## hydroxylated monoclinic HfO2(-111), with 2.3 terminal OH and 2.3 bridging OH per nm², surface O atom (bonded to 3 Hf, and to Si of the adsorbate; 0.9 Å below the adsorbate-free surface's top heavy atom) beside intact adsorbed SiPh(OMe)3, coverage 0.76 per nm²
HSE06 ΔSCF on r²SCAN+rVV10 geometries results
remark: its lab check passed, but had no case like this
O 1s core-level binding energy (CLBE, from the surface's pre-adsorption vacuum level, aligned to one measured peak): 535.65 eV
EB(O 1s) − EB(substrate O 1s): 0.46 eV

## amorphous SiO₂ layer contacted on both sides by Pt(111), O atom (bonded to 1 Si at 1.62 Å and 2 Pt at 2.13 to 2.14 Å; 1.5 Å outside the electrode's outer plane) in a stack
LAK ΔSCF on r²SCAN geometries results
remark: atoms' shifts narrowly missed their lab check; one small model of the interface; the stack has a lower, rebuilt form; the oxide's binding energies are probably too high
O 1s XPS peak position in binding energy (EF = 0, calibrated to one measured peak): 530.20 eV